Within HSE06, V3Rh [Pm-3n] (remark: doubtful: the average over energy may be far from the value at the Fermi level itself, and can even change the other way) is found to have an electronic density of states near the Fermi level (within about 0.2 eV) of 0.359 states/eV per atom.

Ti2MoCr [Fm-3m] was studied in r²SCAN (remark: not the ground state), where its electronic density of states near the Fermi level (within about 0.2 eV) equals 0.851 states/eV per atom, its Fermi-surface average of vF equals 3.291 10⁵ m/s, its spin polarisation of the electronic states near the Fermi level equals -39.87 % and its largest atomic spin magnetic moment equals 3.183 Bohr magnetons.

ScZrIr2 [P4/mmm] was studied in HISS+SOC, where its electronic density of states near the Fermi level (within about 0.2 eV) equals 0.291 states/eV per atom and its Fermi-surface average of vF equals 7.090 10⁵ m/s.

Mg2AuAg [I-4m2] was studied in WC, where its electronic density of states near the Fermi level (within about 0.2 eV) equals 0.208 states/eV per atom and its Fermi-surface average of vF equals 10.77 10⁵ m/s.

ZrRu3B [Pm-3m] (constrained to the TaRu3B lattice) was studied in HSE06, where its electronic density of states near the Fermi level (within about 0.2 eV) equals 0.276 states/eV per atom.

Ta8Al [I4/mmm] (+1% biaxial strain in the (001) plane, other dimensions held) was studied in HSE06, where its electronic density of states near the Fermi level (within about 0.2 eV) equals 0.755 states/eV per atom, its energy relative to the unstrained structure equals 4.694 meV atom⁻¹ and its avg. in-plane stress (+ = tension) equals 3.939 GPa.

AgAuIn2 [P-3m1] was studied in PBEsol, where its electronic density of states near the Fermi level (within about 0.2 eV) equals 0.411 states/eV per atom, its Fermi-surface average of vF equals 10.34 10⁵ m/s, its elastic constant C11 equals 74.91 GPa, its elastic constant C12 equals 80.47 GPa, its elastic constant C13 equals 66.18 GPa and its elastic constant C33 equals 121.0 GPa.

MnGa2In6 [P-62m] was studied in r²SCAN, where its electronic density of states near the Fermi level (within about 0.2 eV) equals 0.467 states/eV per atom and its largest atomic spin magnetic moment equals 4.138 Bohr magnetons.

Within r2SCAN+rVV10, Sn4SiGe5 [Imm2] (-3% biaxial strain in the (010) plane) is found to have an electronic density of states near the Fermi level (within about 0.2 eV) of 0.079 states/eV per atom.

Within r²SCAN, KTiF2Cl2 [P4/mmm] is found to have an electronic density of states near the Fermi level (within about 0.2 eV) of 0.352 states/eV per atom, a spin polarisation of the electronic states near the Fermi level of 100 % and a largest atomic spin magnetic moment of 0.768 Bohr magnetons.

Within mBEEF, Sc3Ir2In3 [P-62m] (constrained to the Ti3Ir2In3 lattice) is found to have an electronic density of states near the Fermi level (within about 0.2 eV) of 0.570 states/eV per atom.

Within optB86b-vdW, BaCu4As2 [Cmmm] (at 15 GPa) is found to have an electronic density of states near the Fermi level (within about 0.2 eV) of 0.348 states/eV per atom.